Calculated properties

When Ba2Ca6ZnAg3 (space group No. 107) is calculated with PET-OMAD-S (machine-learned potential), the formation energy from the elements is -0.15 eV atom⁻¹.
We ran PET-OMat-S (machine-learned potential) on Ga4TeSe5 (space group No. 1) and found that its formation energy from the elements is -0.53 eV atom⁻¹.
We ran r2SCAN+D3(BJ) on BaTl2Te4 (space group No. 66) (remark: doubtful: it includes the strain energy of another functional's geometry) and found that its formation energy from the elements is -0.71 eV atom⁻¹.
We ran GGA-PBEsol on HfSnSi2CGe3 (space group No. 8) and found that its formation energy from the elements is 0.21 eV atom⁻¹.
We ran SevenNet-0+D3(BJ) (machine-learned potential) on As2Se3 (arsenic triselenide) (space group No. 12) and found that its formation energy from the elements is -0.14 eV atom⁻¹. In the lab, As2Se3 (phase not stated) shows a formation enthalpy of -102.6 kJ/mol, or -0.2127 eV/atom.
When NbVN2 (space group No. 26) is calculated with GGA-PBEsol, the formation energy from the elements is -1.29 eV atom⁻¹.
We ran r²SCAN on Y2AgSn (space group Fm-3m) and found that its formation energy from the elements is -0.59 eV atom⁻¹.
We ran r²SCAN on AlZnSn (space group P63mc) and found that its formation energy from the elements is 0.20 eV atom⁻¹.
When Ti4RuAlN2 (space group No. 187) is calculated with r2SCAN+D3(BJ)-ATM, the formation energy from the elements is -1.27 eV atom⁻¹.
We ran rev-vdW-DF2 on Sr2AgAuCu2Si4 (space group No. 21) (remark: doubtful: it includes the strain energy of another functional's geometry) and found that its formation energy from the elements is -0.39 eV atom⁻¹.
When ZrPS (space group No. 129) is calculated with optB86b-vdW, the formation energy from the elements is -1.41 eV atom⁻¹.
When Y2SnN (space group No. 166) is calculated with GGA-PBEsol, the formation energy from the elements is -1.30 eV atom⁻¹.